amorphous Ta2O5, reaction Ta-O + HF → Ta-F + H-O of one molecule with one Ta-O bond, at one 2.06 Å bond picked for a low transition state, with the attacked Ta bonded to 5 O, and the leaving O to 2 Ta at an angle of 139° to the bond, with the molecule beside it, before it reacts; r²SCAN+rVV10 (remark: a learned potential made the glass; other bonds change too); distance between the attacked Ta and the leaving O 2.07 Å; Ta(attacked)–F(molecule) distance 2.99 Å; distance between the F of the molecule and the transferred H 0.99 Å; distance of the transferred hydrogen atom from the leaving oxygen atom 2.48 Å